Calculated properties

According to PBEsol on HSE06 geometries, F on O's site next to interstitial F in monoclinic ZrO2 (space group P21/c) (charge +1, spin 1/2, on the O site with 3 Zr at a mean 2.09 Å, about C1 symmetry, nucleus: F with 3 Zr at 2.23 to 2.25 Å, 1 F at 2.24 Å and 3 O at 2.44 to 2.54 Å, part of the defect, 3.53 Å from the atom with the most spin) (remark: in a test radical the isotropic part was over 25% off the all-electron value) has an isotropic part of the fluorine-19 hyperfine coupling of -3.16 MHz and an anisotropic hf coupling A_aniso of ¹⁹F (A∥ = A_iso + 2A_aniso) of 3.65 MHz. According to rev-vdW-DF2, Al(CH₂CHCH₂)(CH₃)₂ adsorbed on the (101̄1) facet of Ni₂Al₃ with Al as the terminating layer has a shortest bond from adsorbate Al to surface Al of 2.64 angstrom, a shortest adsorbate-to-substrate C–Al bond distance of 2.04 angstrom, a length of the longest Al-C bond within the adsorbed species of 2.25 angstrom, a carbon–carbon bond length in the adsorbate of 1.55 angstrom and a d(Al–H) in the adsorbate of 2.01 angstrom. According to HSE06 on r2SCAN geometries, an O atom (bonded to 4 Zn at 1.91 to 2.05 Å) (the lower in coupling of 2 such) in amorphous GaZnO_x (Ga/Zn = 1/5) (no defects, quench #6) (remark: such values missed their lab check; a learned potential made the glass) has a ¹⁷O quadrupolar coupling constant C_Q of 1.73 MHz. According to r²SCAN, an O atom (bonded to 2 Ga and 1 Zn; 3.94 Å from the defect) at an O vacancy (charge 0; the missing O was bonded to 1 In and 2 Ga; nearest metals In at 1.2 Å, Ga at 1.6 Å, Ga at 3.2 Å, Ga at 3.3 Å and Ga at 3.4 Å) in amorphous mixed oxide of indium, gallium and zinc in the atomic proportions 1:4:1 (remark: not checked against measurements; a learned potential made the glass; includes a lasting rearrangement of the glass; with the core hole its sign may differ) has an O 1s binding energy shift without final-state effects, relative to the O average in the defect-free film of -0.43 eV and an initial-state O 1s core-level binding energy shift relative to the same atom in the defect-free structure of -0.27 eV. At the optB88-vdW//rev-vdW-DF2 level, the bond-breaking step HCOOH* → HCOO* + H* on fluorine-precovered rhodium (111), 9.9 F nm⁻² (periodic surface cell of 1.01 square nanometres) (remark: not checked against measurements) shows a ΔrE for separately adsorbed species of 0.54 eV. At the binary-encounter-Bethe (BEB) theory on G0W0 levels//ωB97X-D3(BJ) level, gaseous SiH(CF3) (name: hydrido(trifluoromethyl)silicon) (remark: not checked against measurements) shows an ionization rate constant Kiz for Maxwellian electrons at Te = 2 eV of 1.5e-16 m³/s, an ionization rate constant Kiz for Maxwellian electrons at Te = 3 eV of 1.3e-15 m³/s, an ionization rate constant Kiz for Maxwellian electrons at Te = 5 eV of 8.7e-15 m³/s and an ionization rate constant Kiz for Maxwellian electrons at Te = 10 eV of 5e-14 m³/s. At the DFT-LDA level, an antiparallel bilayer with CdCl₂ over SnSe₂ in the intermediate stacking half-way from AbC AcB to AbC BaC (anion positions in capital letters, lowest plane first, strained to remove the lattice mismatch) (remark: not checked against measurements) shows a total energy relative to the AbC AcB stacking of 13.93 meV per unit cell, a perpendicular distance between facing atomic planes of neighbouring layers of 3.079 angstrom and a potential step (top vacuum minus bottom vacuum) of 92.4 mV. According to r2SCAN+rVV10, the ligand transfer O* + TiF4 → O-TiF3* + F*, which hands F to a top Sn atom (originally bonded to 5 O) on clean rutile SnO₂(110) surface (in-plane supercell area: 1.29 nm2) (remark: not checked against measurements; a higher saddle may lie on the way; sensitive to the slab's thickness; the saddle may be that of another motion) has an energy barrier from the adsorbed state of 0.35 eV, a saddle-point energy relative to the separated reactants of -1.86 eV, a reverse barrier of 0.29 eV and an overall activation energy, taken as the largest climb from any state to a later one of 0.35 eV.